Task: estimate the RPBE on r2SCAN geometries result for a recoiling Si atom in trisilicon tetranitride (β-Si3N4 structure, bonded to 4 N, 182-atom cell at 0 K, kicked along [-0.23 -0.31 0.54 1], 41° from pointing at a bonded neighbour, on a line that passes 0.8 Å from the N atom 3.8 Å ahead, one trajectory after a recoil of 56.3 eV) (remark: not checked against measurements; run without spin, though a magnetic state lies lower).
Answer: energy stored in the relaxed damage 13.87 eV

Task: estimate the DFT (r2SCAN) result for a recoiling Si atom in ordered Si₀.₅Ge₀.₅ (F4̄3m) (bonded to 4 Ge, 144-atom cell at 0 K, kicked about 3° off [111], 3° from pointing at a bonded neighbour, on a line that passes 0.1 Å from the Ge atom 2.4 Å ahead, one trajectory after a recoil of 15.7 eV) (remark: not checked against measurements).
Answer: energy stored in the relaxed damage 6.92 eV